Simulation summary

According to rev-vdW-DF2//r2SCAN+rVV10, a rearranged form of amorphous Ta2O5 with OH, after adsorbing 1.6 HF per nm² (1.27 nm² cell) (remark: one patch of a glass that a learned potential made) has a vacuum level shift relative to the unmodified surface, referenced to the electrostatic potential deep in the slab of 0.50 eV.

At the PBEsol ΔSCF on r2SCAN+rVV10 geometries level, an N atom (bonded to 3 H, and to Al of the surface) of intact adsorbed NH3 on amorphous Al2O3 with 7.2 OH per nm² (coverage 0.90 per nm²) (remark: one small patch, and a learned potential made the glass; the surface is metastable, as it has a lower form) shows a N 1s binding energy (referenced to the vacuum level of the adsorbate-free surface, calibrated to one measured line) of 406.61 eV.